Within TPSS, Au3AgCu2Sn2 intermetallic [Pm] is found to have a DOS within ~0.4 eV of EF of 0.276 states/eV per atom. Within PBEsol, a (010)-oriented CN3NbTi3 surface [Cm] (thickness t = 7.5 Å) is found to have a work function Φ of 3.4 eV.